Simulation summary

the aqueous conversion of [Ba(NH3)(H2O)8]²⁺ (capped square antiprismatic, singlet) to [Ba(NH3)(H2O)6]²⁺ (capped trigonal prismatic, singlet), balanced by liquid water
functional: PBE0-D3(BJ)/SMD//B3LYP-D4 with no outer waters
remark: not checked against measurements
standard Gibbs energy change at 25 °C: -2.8 kJ/mol

aqueous conversion of [Mn(C6H5O2)(H2O)4]⁺ (octahedral, sextet, ligand bound by 1 phenolic O and 1 phenolic OH, protonated at coordinated phenolic O) to [Mn(C6H5O2)(H2O)5]⁺ (octahedral, sextet, ligand bound by 1 phenolic O, protonated at phenolic O), balanced by liquid water; ligand, in any protonation state: catecholate
functional: ωB97M-V/SMD//B3LYP-D4 with 12 explicit outer waters and a learned potential's vibrations
remark: not checked against measurements; unsure by about 10 kJ/mol
standard Gibbs energy change at 25 °C: 16.0 kJ/mol

aqueous conversion of [Mn(C4H5O6)(H2O)4]⁺ (octahedral, sextet, ligand bound by 1 alcohol OH and 1 carboxyl O, protonated at alcohol O, carboxyl O and coordinated alcohol O) to [Mn(C4H5O6)(H2O)5]⁺ (octahedral, sextet, ligand bound by 1 carboxyl O, protonated at alcohol O ×2 and carboxyl O), balanced by liquid water; ligand, in any protonation state: L-tartrate
functional: PBE0-D3(BJ)/SMD//B3LYP-D4 with no outer waters
remark: not checked against measurements
standard Gibbs energy change at 25 °C: -2.8 kJ/mol

aqueous conversion of [Ti(C6H13NO3)(OH)2] (distorted octahedral, singlet, ligand bound by 2 alcohol O, 1 alcohol OH and 1 amine N, protonated at coordinated alcohol O) to [Ti(C6H12NO3)(OH)] (trigonal bipyramidal, singlet, ligand bound by 3 alcohol O and 1 amine N), balanced by liquid water; ligand, in any protonation state: triethanolamine
functional: LC-ωPBE-D3(BJ)/SMD//B3LYP-D4 with no outer waters
remark: not checked against measurements
standard Gibbs energy change at 25 °C: -19.8 kJ/mol

aqueous conversion of [Hf(C5H7O2)2(H2O)4]²⁺ (square antiprismatic, singlet, ligand bound by 4 carbonyl O) to [Hf(C5H7O2)2(H2O)3]²⁺ (capped trigonal prismatic, singlet, ligand bound by 4 carbonyl O), balanced by liquid water; ligand, in any protonation state: acetylacetonate
functional: PBE0-D3(BJ)/SMD//B3LYP-D4 with no outer waters
remark: not checked against measurements
standard Gibbs energy change at 25 °C: -2.4 kJ/mol